First-principles data

crystal & symmetry & case & functional & remark & result & experiment \\
\hline
tetragonal FeNbGe$_2$ & #129 & - & r²SCAN & - & transverse speed of sound in a polycrystal 3.286 km/s; elastic Debye temperature 438.4 K & - \\
Zn2CdO3 & Cmc21 & - & B1WC & - & computed band gap 1.60 eV & - \\
B3 BeS & - & Rh$_{Be}$, 1 out of 27 & r2SCAN0 & - & computed gap between filled and empty levels 2.820 eV; net spin moment of the cell 3 μB; largest spin moment on one atom 1.840 μB & - \\
triclinic Sc$_2$S$_3$ & #2 & Br$_{S}$ (site 2 of 6), 1 out of 24 & HSE & - & computed widest gap near the Fermi level 2.200 eV; computed gap between filled and empty levels 0.000 eV & undoped Sc2S3 (Fddd): band gap = 2.8 eV \\
MgLa2Ir4Si3 & C222 & Ru substituting for Ir (site 2 of 3), 1 in 12 & HSE & - & density of states within about 0.4 eV of the Fermi level 0.428 states/eV per atom & - \\
triclinic MoVS$_3$Se & #1 & Sb$_{Mo}$ (next to 4 S and 2 Se), 1 out of 4 & vdW-DF & - & density of states within about 0.4 eV of the Fermi level 0.563 states/eV per atom & - \\
Ga15SeN16 & R3m & - & v2-sregTM & - & largest spin moment on one atom 0.338 μB & - \\
rhombohedral ZnAlAsS(11$\bar{2}$0) & #160 & d$_{slab}$ = 7.8 Å & r²SCAN & - & surface energy 0.65 J/m² & - \\
rhombohedral Cd$_3$HgZn$_3$Te$_7$ & #160 & zinc-site vanadium (site 1 of 3), 1 out of 9 & HSE & - & computed widest gap near the Fermi level 0.952 eV; computed gap between filled and empty levels 0.952 eV; net spin moment of the cell 3 μB; largest spin moment on one atom 2.705 μB & - \\
hexagonal Ta$_4$AlB$_{10}$ & #191 & - & PET-MAD-S 1.6 (machine-learned potential) & - & bulk modulus 225 GPa & - \\
MnSe & P63mc & (10-10) surface, 10.8 Å film & PET-OMat-S+D3(BJ) (machine-learned potential) & not the ground state & surface energy 0.56 J/m² & - \\
tetragonal Ti$_2$C & #141 & Li$_{Ti}$, 1 out of 16 & rMS-RPBEl & doubtful: it includes the strain energy of another functional's geometry & substitution energy 2.56 eV & - \\
tetragonal CaZnGa$_3$(100) & #119 & d$_{slab}$ = 8.3 Å & r2SCAN+D4 & - & work function 3.95 eV & - \\
Sr5Ge3 & I4/mcm & As substituting for Ge (9-fold site), 1 in 12 & r²SCAN & - & density of states within about 0.4 eV of the Fermi level 0.323 states/eV per atom & - \\
monoclinic Ag$_2$In$_2$SeTe$_3$ & #5 & Bi$_{Te}$ (site 1 of 2), 1 out of 12 & HSE & - & computed widest gap near the Fermi level 0.593 eV; computed gap between filled and empty levels 0.593 eV; net spin moment of the cell 1 μB; largest spin moment on one atom 0.329 μB & - \\
L12 VPt$_3$ & - & Sn$_{Pt}$, 1 out of 24 & GGA-PBEsol & - & density of states within about 0.4 eV of the Fermi level 0.979 states/eV per atom; spin polarisation near the Fermi level 71.72 %; net spin moment of the cell 12.8 μB; largest spin moment on one atom 1.631 μB & - \\